Calculated properties

compound & symmetry & functional & total-energy difference E − E(ordered P3121) [meV per atom] \\
\hline
GaTaO$_4$ & C2 & LDA & -18.23 \\